DFT results

sapphire (alumina), As incorporated on the O sublattice (As(O)), charge-neutral paramagnetic centers with 1 unpaired electron, N_def = 1×10^20 cm^-3 | HSE06 (partly with r2SCAN force constants) + T-matrix and Boltzmann transport (remark: the same calculation in r2SCAN missed its lab check; leaves out scattering by the defect's spin or reorientation) | lattice thermal conductivity at 300 K (perpendicular to c): 24.7 W/(m K) | lattice thermal conductivity at 300 K (along c): 25.0 W/(m K)
rhombohedral indium gallium zinc oxide (R3m, no. 160), Gd incorporated on the In sublattice (Gd(In)), ordered supercell, charge state 0, 1E+20 defects/cc, isotropic average | PBEsol (partly with r2SCAN force constants) + T-matrix and Boltzmann transport (remark: the same calculation in r2SCAN missed its lab check; the real, disordered material conducts heat much less well) | lattice thermal conductivity at 300 K (free paths limited by boundaries to 20 nm): 5.10 W/(m K) | lattice thermal conductivity at 300 K (free paths limited by boundaries to 100 nm): 8.83 W/(m K) | lattice thermal conductivity at 300 K (free paths limited by boundaries to 1000 nm): 14.7 W/(m K)